DFT results

formula; symmetry; theory; remark; incompressibility [GPa]
orthorhombic Cs1 Cu1 Se1; Cmcm, #63; PBE0+SOC; -; 14
Ag3In3TeSe5; Cm; DFT-PBEsol; -; 68
tetragonal Mg3 Os1 Sc2; P4/mmm, #123; MACE-MPA-0 (machine-learned potential); -; 50
orthorhombic Mo3 Nb2 Ti1; Amm2, #38; PET-MAD-S 1.6 (machine-learned potential); -; 153
tetragonal As1 Cd1 La1 O1; P4/nmm, #129; SevenNet-0 (machine-learned potential); -; 61
Ti6Al3CN2; C2/m; hybrid DFT (HSE06); -; 161
orthorhombic Ge1 Si11; Pmm2, #25; PET-OMAD-S (machine-learned potential); -; 86
CuInO2; C2/m; DFT-PBEsol; doubtful: it relaxed to a cell whose proportions differ from the given one's by over 8%; 134
monoclinic Ga2 In1 Mg2 Ru1; C2/m, #12; DFT-PBEsol; -; 91
Nb4WCr; P4/mmm; DFT-PBEsol; -; 211
NiAs-type IrSb; -; DFT (r2SCAN); -; 179
orthorhombic Ge1 Si5; Imm2, #44; PET-OMAD-S (machine-learned potential); -; 84